Simulation summary

Formula & System & Theory & Remark & Result \\
\hline
unsupported (-101) nanosheet comprising 8 cationic layers of m-Hf₀.₅Zr₀.₅O₂ (P21/c) & alternating Hf/Zr planes, (2×1) surface cell, no adsorbates & PBEsol on r2SCAN+rVV10 geometries & not checked against measurements & specific surface energy (mean of both faces) 1.40 J/m2; ΔE vs. bulk monoclinic (P21/c) 383.3 meV per cation; absolute electrostatic potential energy difference between the vacuum regions on either side of the slab 0.00 eV \\
a free-standing (010) film of 6 cation layers cut from monoclinic (P21/c) HfO2 & with 1 H2O taken up on each face per 26 Å² cell & r2SCAN on r2SCAN+rVV10 geometries & the same calculation in r2SCAN+rVV10 missed its lab check & specific surface energy (mean of both faces, relative to the crystal and free H2O at 0 K) 0.69 J/m2; energy of adsorption on the initially bare film, per H₂O (negative when energetically favoured) -1.444 eV \\
slab model of the tetragonal ZrO₂ (001) surface (P42/nmc, free-standing, 6 cation layers) & indexed with a = 3.6 Å, b = 3.6 Å, c = 5.2 Å, 2 × (O → 2 F) per 26 Å² surface cell on each side & one-shot HSE06 on r2SCAN+rVV10 orbitals and geometries & not checked against measurements; it may have no barrier to the lower form; only metastable & specific surface energy (mean of both faces, relative to the crystal and free HF and H2O at 0 K) -0.84 J/m2; ΔE vs. bulk m-phase (P21/c) and free HF and H₂O at 0 K -128.9 meV per cation; energy of the exchange reaction between the bare film and HF, evolving H₂O, per O replaced by 2 F (negative if exothermic) -1.700 eV; change in ionization potential relative to the bare film (from the bulk VBM, averaged over both surfaces) 0.60 eV \\